formula	system	functional	remark	log10 uptake rate on W(110) minus log10 uptake rate on Si3N4 at 150 °C	log10 uptake rate on W(110) minus log10 uptake rate on Si3N4 at 250 °C	log10 uptake rate on W(110) minus log10 uptake rate on Si3N4 at 350 °C
uncovered W(110) vs. NH2/NH-terminated amorphous Si3N4 (4.3 and 4.3 per nm² respectively)	initial uptake of HfCl4 after the inhibitor p-toluidine (100 Pa; a layer with a one-molecule gap in each cell wherever it stays), gas-phase precursor at a pressure of 10 Pa	transition-state theory on r2SCAN+rVV10 (no better than guessing on published processes)	this method missed its lab check on sticking probabilities; first steps on ideal surfaces, not a film's selectivity; one patch of a glass that a learned potential made; the slab has a lower form; this approach missed its lab check on selectivity; uptake on Si3N4 may be too high; uptake on W(110) may be too high	0.0	0.0	0.0